At the HSE06 ΔSCF on r2SCAN+rVV10 geometries level, an As atom (bonded to 3 H, and to Hf of the surface) of intact adsorbed AsH3 on fluorinated (001) surface of monoclinic HfO₂ with a bridging F coverage of 7.6 nm⁻² (coverage 0.95 per nm²) (remark: not checked against measurements; one of several forms of this termination; the surface is metastable, as it has a lower form) shows an As 3d5/2 BE shift from As with 3 bonded H neighbors in AsH₃ vapor of 0.04 eV.